With r²SCAN, we obtain for an O dangling bond (backed by one Si) with added CH3 near the interface of SiO2 on Si(001) (model 2) (3.8 angstroms inside the SiO₂ (amorphous) from interface 2) (remark: one site in one model; this method missed its lab check) a C-H bond length (charge state 0) of 1.076 Å, a harmonic C-H stretch wavenumber (charge state 0) of 3251 cm-1, an anharmonic C-H stretch wavenumber (charge state 0) of 3144 cm-1, a harmonic C-D stretch wavenumber (charge state 0) of 2387 cm-1 and an anharmonic C-D stretch wavenumber (charge state 0) of 2329 cm-1.